Calculated properties

MS2 gives AgBi<sub>2</sub>I<sub>8</sub>Li (space group C2/m, no. 12) (remark: doubtful: it includes the strain energy of another functional's geometry) an energy of mixing from AgBiI4 and LiBiI4 in the Imma structure of 0.566 meV/atom.